Calculated properties

Formula	Space group	Case	Theory	Remark	Result
cubic ZrC	-	-	LDA (VWN)	-	electronic DOS in a window of about ±0.2 eV centered on the Fermi energy 0.156 states/eV per atom; average vF 5.533 10⁵ m/s
TiH2	I4/mmm, tetragonal	using the ZrH2 cell parameters	DFT (LDA)	-	electronic DOS in a window of about ±0.2 eV centered on the Fermi energy 0.416 states/eV per atom; average vF 2.389 10⁵ m/s
TiVCN	R3m	-	revTPSS	-	electronic DOS in a window of about ±0.2 eV centered on the Fermi energy 0.413 states/eV per atom; average vF 4.351 10⁵ m/s
Mn2AlSb	P2_1, monoclinic	-	DFT (LDA)	-	electronic DOS in a window of about ±0.2 eV centered on the Fermi energy 0.588 states/eV per atom; spin polarization around the Fermi energy -28.31 %; maximum atom-resolved spin moment 2.595 Bohr magnetons
LiAgFeTe2	C2/m	at 3 GPa	DFT (LDA)	not the ground state	electronic DOS in a window of about ±0.2 eV centered on the Fermi energy 1.024 states/eV per atom; spin polarization around the Fermi energy -70.44 %; maximum atom-resolved spin moment 2.667 Bohr magnetons
CrWB2	Amm2, orthorhombic	using the NbWB2 cell parameters	DFT-PBE	-	electronic DOS in a window of about ±0.2 eV centered on the Fermi energy 0.713 states/eV per atom; average vF 3.499 10⁵ m/s
FeCoNi	Imm2, orthorhombic	+2% strain along [100], no Poisson relaxation	DFT-PBEsol	-	electronic DOS in a window of about ±0.2 eV centered on the Fermi energy 1.166 states/eV per atom; average vF 2.391 10⁵ m/s; spin polarization around the Fermi energy -71.74 %; maximum atom-resolved spin moment 2.531 Bohr magnetons; E(ε) − E(0) 4.442 meV/atom; uniaxial stress (tension positive) 6.821 GPa
TiTaNbN3	Imm2, orthorhombic	(010) in-plane biaxial strain of +3.6%	DFT-r2SCAN	-	electronic DOS in a window of about ±0.2 eV centered on the Fermi energy 0.311 states/eV per atom; E(ε) − E(0) 46.72 meV/atom; average in-plane stress (tensile positive) 18.93 GPa
IrCu3	Cmmm, orthorhombic	4 GPa	LAK	-	electronic DOS in a window of about ±0.2 eV centered on the Fermi energy 0.518 states/eV per atom; average vF 5.476 10⁵ m/s
PtSn4	Ccce, orthorhombic	-	TPSS	-	electronic DOS in a window of about ±0.2 eV centered on the Fermi energy 0.336 states/eV per atom
MgSnO2	P-6m2, hexagonal	using the MgZnO2 cell parameters	DFT-r2SCAN	-	electronic DOS in a window of about ±0.2 eV centered on the Fermi energy 0.171 states/eV per atom; average vF 3.844 10⁵ m/s
Ba2ZrTiSe6	P-3m1	at 4.5 GPa	DFT-PBE	-	electronic DOS in a window of about ±0.2 eV centered on the Fermi energy 0.319 states/eV per atom
AlBNSb	Cm, monoclinic	-1.5% strain applied along the [010] axis	DFT-PBEsol	-	electronic DOS in a window of about ±0.2 eV centered on the Fermi energy 0.301 states/eV per atom
CrH2	Fm-3m, cubic	-	DFT-PBEsol	not the ground state	electronic DOS in a window of about ±0.2 eV centered on the Fermi energy 0.630 states/eV per atom; average vF 3.190 10⁵ m/s; spin polarization around the Fermi energy 7.80 %; maximum atom-resolved spin moment 0.662 Bohr magnetons
NbV2MoSe6	R3	-	DFT-PBEsol	doubtful	electronic DOS in a window of about ±0.2 eV centered on the Fermi energy 0.688 states/eV per atom; spin polarization around the Fermi energy 20.44 %; maximum atom-resolved spin moment 1.254 Bohr magnetons
ordered Si0.5Ge0.5	P6_3/mmc, hexagonal	-	DFT-r2SCAN	doubtful	electronic DOS in a window of about ±0.2 eV centered on the Fermi energy 0.331 states/eV per atom
Ag	-	-	DFT-PBEsol	doubtful	electronic DOS in a window of about ±0.2 eV centered on the Fermi energy 0.264 states/eV per atom
ordered Nb0.5Ta0.5C	P4/mmm, tetragonal	-	DFT-r2SCAN	-	electronic DOS in a window of about ±0.2 eV centered on the Fermi energy 0.326 states/eV per atom; average vF 8.988 10⁵ m/s; Voigt–Reuss–Hill shear modulus 234.9 GPa; Young's modulus (Voigt–Reuss–Hill average) 568.2 GPa; C11 621.2 GPa; C12 234.7 GPa
Zr3Cu	Pm-3m	-0.5% uniaxial strain along [111]	DFT-r2SCAN	-	electronic DOS in a window of about ±0.2 eV centered on the Fermi energy 1.221 states/eV per atom; average vF 2.809 10⁵ m/s; E(ε) − E(0) 0.101 meV/atom; uniaxial stress (tension positive) -0.311 GPa
PbZnSSe	P4/mmm, tetragonal	using the PbCdSSe cell parameters	rSCAN	-	electronic DOS in a window of about ±0.2 eV centered on the Fermi energy 0.187 states/eV per atom; average vF 6.833 10⁵ m/s
InGa2AlSe6	R3	-1% uniaxial strain along [0001]	optB88-vdW	doubtful: the k-mesh, or the interpolation on it, may be too coarse	electronic DOS in a window of about ±0.2 eV centered on the Fermi energy 0.023 states/eV per atom
Li2AlPTe	P4/mmm	-	PW91	-	electronic DOS in a window of about ±0.2 eV centered on the Fermi energy 0.185 states/eV per atom
Hf3ZrC2N2	I4/mmm	-	WC	-	electronic DOS in a window of about ±0.2 eV centered on the Fermi energy 0.229 states/eV per atom
Pd2NiZn	Pmm2, orthorhombic	-	DFT-PBE	-	electronic DOS in a window of about ±0.2 eV centered on the Fermi energy 0.935 states/eV per atom; average vF 2.684 10⁵ m/s; spin polarization around the Fermi energy -27.98 %; maximum atom-resolved spin moment 0.249 Bohr magnetons
NiPd	R-3m, rhombohedral	-	WC	-	electronic DOS in a window of about ±0.2 eV centered on the Fermi energy 1.614 states/eV per atom; average vF 2.549 10⁵ m/s; spin polarization around the Fermi energy -66.85 %; maximum atom-resolved spin moment 0.817 Bohr magnetons
Cd3PSb	P3m1	at 2 GPa	DFT-PBE	-	electronic DOS in a window of about ±0.2 eV centered on the Fermi energy 0.266 states/eV per atom
LiFeNb2O6	Pmm2, orthorhombic	8 GPa	rSCAN	-	electronic DOS in a window of about ±0.2 eV centered on the Fermi energy 0.206 states/eV per atom; spin polarization around the Fermi energy -69.70 %; maximum atom-resolved spin moment 3.383 Bohr magnetons
Sr2ZrRuO6	I4/m, tetragonal	(001) in-plane biaxial strain of +1.5%	DFT-r2SCAN	-	electronic DOS in a window of about ±0.2 eV centered on the Fermi energy 0.279 states/eV per atom; spin polarization around the Fermi energy -100 %; maximum atom-resolved spin moment 1.466 Bohr magnetons; E(ε) − E(0) 5.382 meV/atom; average in-plane stress (tensile positive) 4.637 GPa
KYIn2Sb2	Pmm2, orthorhombic	3 GPa	DFT (LDA)	-	electronic DOS in a window of about ±0.2 eV centered on the Fermi energy 0.303 states/eV per atom
A15 Ta3Ge	Pm-3n, cubic	-	DFT-PBEsol	-	electronic DOS in a window of about ±0.2 eV centered on the Fermi energy 1.083 states/eV per atom
MnFeCo6	P4/mmm, tetragonal	using the MnFePt6 cell parameters	revPBE	-	electronic DOS in a window of about ±0.2 eV centered on the Fermi energy 1.333 states/eV per atom; spin polarization around the Fermi energy -74.80 %; maximum atom-resolved spin moment 3.717 Bohr magnetons
Pd2Ni2GeSi3	Pm, monoclinic	-	DFT-PBEsol	-	electronic DOS in a window of about ±0.2 eV centered on the Fermi energy 0.283 states/eV per atom